Calculated properties

Compound  Symmetry  Case  Method  Remark  Energy relative to the P3m1 order with 17% unlike pairs [meV/atom]
Mg2NbZr3C2  No. 164  P3m1 ordering, 0% unlike pairs  HSE03  doubtful: it includes the strain energy of another functional's geometry  -1.393